rVV10 run on SbSeO in C2, sheet, 1 layer finished: energy of cleavage = 0.5 J/m2
r2SCAN+D3(BJ)-ATM run on AsNbO4 in P-1, freestanding sheet, 1 layer finished: energy of cleavage = 0.2 J/m2